TaWN (100) surface (space group #129), 4.6 Å thick layer by rev-vdW-DF2 (remark: doubtful: it includes the strain energy of another functional's geometry) => surface energy γ 3.67 J m-2
CoAsS (010) surface (space group #31), 18.1 Å thick layer by PBEsol => density of states within about 0.2 eV of the Fermi energy 0.178 states/eV per atom
BaAg4As2 (space group #136), As-site S, 1 out of 8 by HSE06 => density of states within about 0.4 eV of the Fermi energy 0.147 states/eV per atom
Sr2TeBr2 (space group #166), two-dimensional crystal, layer count 2 by rVV10 => calculated Eg^dir 2.900 eV